With strained cells' stresses (r2SCAN), we obtain for tetragonal Ag2CdSiSe4 (I-42m) a longitudinal elastic stiffness given to AMSET of 74 GPa.
With r2SCAN+rVV10, we obtain for monoclinic Bi4O5Cl2 (P2_1/c) a bulk modulus B of 33 GPa.
Calculations on the (130) face of orthorhombic BaHf4N6 (Cmcm) with r2SCAN+rVV10 yield an ionization potential of 3.34 eV.
With r2SCAN+rVV10, we obtain for tetragonal MgMnTe2 (P-4m2) a MFP below which phonons contribute 50% of κ_lat at room temperature (r²SCAN, BTE) of 232.0 nm and a relative weight of four-phonon processes in the scattering of heat-conducting phonons at room temperature (r2SCAN Boltzmann transport) of 31.0 %.